According to rev-vdW-DF2, orthorhombic Al1 B2 Sb3 (Cmcm, #63) has a density ρ of 4.575 g cm⁻³, a nearest-neighbor distance averaged over all atoms of 2.226 Å, a unit-cell parameter a of 3.914 Å, a unit-cell edge length b of 21.05 Å, a length of lattice vector c of 7.293 Å and a Sb-site bond distance averaged over the first neighbor shell of 2.195 Å.